| Formula | Symmetry | System | Theory | Strain energy Es [meV per atom] | Half-trace of the in-plane stress tensor (compression negative) [GPa] |
|---|---|---|---|---|---|
| HfZrTi2O8 | Cm | -2.4% biaxial strain in the (001) plane | SevenNet-l3i5 (machine-learned potential) | 8.461 | -3.859 |